Simulation summary

We ran revPBE+D3 on CdInAlO4 in R3m (+0.8% (11-20) biaxial strain) and found that its calculated Eg is 1.1 eV.

When HfSnS2Se2 in P3m1 (-1.5% (0001) biaxial strain) is calculated with GW (G0W0 from PBE), the calculated Eg is 1.1 eV.